Computed values

formula, space group, system, theory, energy relative to the unstrained cell [meV/atom], shear stress [GPa]
MgCdZn2O4, Cmmm, sheared by +2.25% between the [010] and [001] axes, DFT (PBEsol), 0.428, 0.693
AuIn3As2Te2, P-4m2, sheared by +6.75% between the [110] and [001] axes, LC-ωPBE, 15.50, 2.534